Simulation summary

With HSE06 ΔSCF on r2SCAN+rVV10 geometries, we obtain for a surface N atom (bonded to 3 Ga, and to C of the adsorbate; level with the adsorbate-free surface's top heavy atom; one of 2 alike) beside intact adsorbed hexafluorobutadiene on clean GaN(10-10) (1.01 nm⁻² coverage) (remark: its lab check passed, but had no case like this) an EB(N 1s) (adsorbate-free surface E_vac = 0, calibrated to one experimental line) of 402.60 eV and a N 1s CLS relative to the substrate component of 0.81 eV.
Calculations on the etch step (*O)HfF3 + HF(g) + H2O(g) → *OH + HfF4(g) + H2O(g) (HF breaking the last Hf-O back bond, with H2O as the proton's relay; once the site has reacted with 2 HF; Hf in place of the reacting Si atom; the site also has a dative bond to *OH) on hydroxylated (101) face of α-cristobalite (SiO2) bearing 4.9 Q³ silanols per nm² (cell area 1.63 nm²) with RPBE//r2SCAN+rVV10 (remark: r2SCAN+rVV10 missed its lab check on barriers; a barrierless path may exist; a higher saddle may lie on the way; the reference surface relaxed to a lower form; the saddle covers only a later part of the step) yield an E_act (adsorbed reactants → TS) of 1.07 eV.
Calculations on a N substitutional in cubic diamond (carbon) (defect charge -1, point group C3v) with HSE06 at r2SCAN's lattice yield a mean N–C distance (defect N to 3 C neighbours) of 1.438 Å.
Calculations on an isolated W adatom at a close-packed step edge of Pt(100) with transition-state theory on r2SCAN+rVV10 (remark: this method missed its lab check on barriers; the adatom is metastable, as it's lower once it enters or rearranges the surface) yield an interlayer mass-transport rate per path, hopping mechanism, downward, at 25 °C of 2.7e-26 s⁻¹, an interlayer mass-transport rate per path, hopping mechanism, downward, at 100 °C of 1.2e-18 s⁻¹, an interlayer mass-transport rate per path, hopping mechanism, downward, at 250 °C of 6.6e-10 s⁻¹ and an interlayer mass-transport rate per path, hopping mechanism, downward, at 400 °C of 4.5e-05 s⁻¹.